Simulation summary

Tm2NpN4 [Pbam] was studied in HSE06 (remark: 4f levels left out), where its calculated energy gap equals 2.2 eV.

CaAg2Ga [R-3m] was studied in r²SCAN, where its optical dielectric constant (real part, 633 nm) equals -11 and its imaginary part of the dielectric function at 633 nm equals 4.8.

KGeF3 [P21/m] was studied in r²SCAN+rVV10 shifted to the HSE06 gap, where its index of refraction at 589 nm for light polarized 21° from the c-axis equals 1.54, its n (λ = 589 nm, E at 30° to a) equals 1.60 and its refractive index nb at 589 nm equals 1.70.

CsTlSeO₃ [P3̄m1, #164] was studied in r²SCAN, where its calculated direct gap Eg^dir equals 3.23 eV and its calculated fundamental gap including spin–orbit effects equals 2.92 eV.

Within r²SCAN, the Zr-Ti compound ZrTi₂ [Cmcm, #63] is found to have an ε″ (interband, 0.5 eV) of 50, an ε″ (interband, 0.75 eV) of 61, an ε″ (interband, 1 eV) of 51, an ε″ (interband, 1.25 eV) of 40, an ε″ (interband, 1.5 eV) of 31 and an ε″ (interband, 2 eV) of 27.

Within r²SCAN, bismuth magnesium oxide (Bi₄MgO₈) [P1, #1] is found to have a Vzz(Mg) of 1.35 ×10²¹ V/m², an EFG asymmetry parameter η at the Mg site of 0.46, a magnitude of e²qQ/h at the Mg site of 6.50 MHz and a maximum magnesium nuclear quadrupole resonance (NQR) frequency of 1.88 MHz.

the La-Zn-Sn compound LaZn₂Sn₂ [Cmcm, #63] was studied in r²SCAN, where its unscreened plasma energy of the conduction electrons equals 4.30 eV, its minimum Drude plasma frequency over polarization directions equals 2.24 eV, its energy of the lowest-lying plasmon equals 13.15 eV, its plasmonic FOM (−Re ε/Im ε) at 633 nm equals 0.09, its opaque-surface solar absorptance α_sol equals 36 % and its VLT (10 nm film) equals 17 %.

the Ca-Rh-Ga-Sn compound Ca₂Rh₅Ga₂Sn [P4/mbm, #127] was studied in r²SCAN, where its width of the hyperbolic region equals 0.00 eV and its mean ε2 over 800–2500 nm (interband only, no Drude term) equals 27.